{"compound": "Ti3VC4", "space_group": "No. 65", "method": "r²SCAN", "energy of formation [eV/atom]": -0.87}
{"compound": "alpha-ThSi2-type LaSi2", "space_group": "I41/amd", "method": "r²SCAN", "energy of formation [eV/atom]": -0.70, "observed": "formation enthalpy -44.4 kcal/mol (298 K)"}
{"compound": "ordered Sr0.5Ca0.5Al2", "space_group": "No. 44", "method": "r²SCAN", "energy of formation [eV/atom]": -0.31}
{"compound": "CdTeI", "space_group": "No. 12", "method": "r2SCAN+rVV10", "energy of formation [eV/atom]": -0.50}
{"compound": "Er6Pd2Al", "space_group": "No. 71", "method": "r²SCAN", "energy of formation [eV/atom]": -0.58}
{"compound": "D022 niobium trialuminide", "space_group": "No. 139", "method": "r²SCAN", "energy of formation [eV/atom]": -0.48}
{"compound": "Zr2N", "space_group": "No. 136", "method": "r²SCAN", "energy of formation [eV/atom]": -1.38}
{"compound": "Cd2ZnS3", "space_group": "No. 44", "method": "r²SCAN", "energy of formation [eV/atom]": -0.85}
{"compound": "ScPdSn", "space_group": "No. 190", "method": "r²SCAN", "energy of formation [eV/atom]": -0.88}
{"compound": "ZrPtGa", "space_group": "P-62c", "method": "r²SCAN", "energy of formation [eV/atom]": -1.08}
{"compound": "Zr4N3", "space_group": "No. 12", "method": "r²SCAN", "energy of formation [eV/atom]": -1.71}
{"compound": "TiW7", "space_group": "No. 123", "method": "r²SCAN", "energy of formation [eV/atom]": -0.07}